Calculations on a neutral Si vacancy in willemite-II silicon nitride (28-atom cell, N-rich) with MACE-MPA-0 (machine-learned potential) yield a defect formation enthalpy ΔH_f of 8.46 eV.

With SevenNet-0 (machine-learned potential), we obtain for a neutral Ni antisite on the Cu site in Al4 Cu1 Ni1 W2 [P4/mmm, #123] (32-atom cell, from the pure elements) a defect formation enthalpy ΔH_f of -0.52 eV.

Calculations on neutral interstitial C in 6R-calcium disilicide [R-3m, #166] (24-atom cell, Ca-rich) with LDA (remark: doubtful: it includes the strain energy of another functional's geometry) yield a defect formation enthalpy ΔH_f of 2.32 eV.

Calculations on a neutral N vacancy (next to 4 In) in ordered In0.5Al0.5N [P3m1, #156] (32-atom cell, from the pure elements) with PBE (remark: doubtful: it includes the strain energy of another functional's geometry) yield a defect formation enthalpy ΔH_f of 0.76 eV.

Calculations on a neutral native O interstitial in K2 Nb1 O6 Ta1 [Fm-3m, #225] (30-atom cell, from the pure elements) with PBE yield a defect formation enthalpy ΔH_f of 4.58 eV.

With PBEsol, we obtain for a neutral In vacancy in ordered In0.5Al0.5O [P6_3/mmc, #194] (32-atom cell, from the pure elements) a defect formation enthalpy ΔH_f of 2.59 eV.

With SevenNet-l3i5 (machine-learned potential), we obtain for a neutral Ta vacancy in A15 Ta3Sb (32-atom cell, Sb-rich) a defect formation enthalpy ΔH_f of 0.83 eV.

With PET-MAD-S 1.6 (machine-learned potential), we obtain for a neutral C vacancy in C1 N2 Ta3 [P-6m2, #187] (24-atom cell, from the pure elements) a defect formation enthalpy ΔH_f of 2.12 eV.

With PBE, we obtain for a neutral native N interstitial in Hf1 N3 Ti2 [I4/mmm, #139] (30-atom cell, from the pure elements) (remark: doubtful: it includes the strain energy of another functional's geometry) a defect formation enthalpy ΔH_f of 3.45 eV.

With PBEsol, we obtain for a neutral Ta vacancy (3-fold site) in ordered Ta0.5Nb0.5N [Cm, #8] (24-atom cell, from the pure elements) (remark: doubtful: it includes the strain energy of another functional's geometry) a defect formation enthalpy ΔH_f of 4.82 eV.

Calculations on a neutral C vacancy (next to 4 Ta) in C2 Si1 Ta1 [P3m1, #156] (32-atom cell, from the pure elements) with PET-MAD-S 1.6 (machine-learned potential) yield a defect formation enthalpy ΔH_f of 1.39 eV.

With MACE-MPA-0 (machine-learned potential), we obtain for a neutral Pb vacancy in a sheet of C1 Pb1 Si1 Te1 (36-atom cell, from the pure elements) a defect formation enthalpy ΔH_f of 2.14 eV.

With PET-OMAD-S (machine-learned potential), we obtain for a neutral As antisite on the P site in As1 In4 P2 Sb1 [Pmm2, #25] (32-atom cell, from the pure elements) a defect formation enthalpy ΔH_f of -0.04 eV.

Calculations on a neutral Sn-on-Se antisite (next to 3 Sn) in SnGeSe4 [P-3m1] (24-atom cell, from the pure elements) with LDA (remark: doubtful: it includes the strain energy of another functional's geometry) yield a defect formation enthalpy ΔH_f of 0.00 eV.

Calculations on a neutral Na vacancy (next to 3 Cl and 3 I) in Cl2 I1 Na3 [P-3m1, #164] (24-atom cell, from the pure elements) with PBE yield a defect formation enthalpy ΔH_f of 3.19 eV.

Calculations on a neutral Se-on-Sb antisite (site 2 of 4) in Sb6SeTe8 [Cm] (30-atom cell, from the pure elements) with r2SCAN+D3(BJ) yield a defect formation enthalpy ΔH_f of 1.05 eV.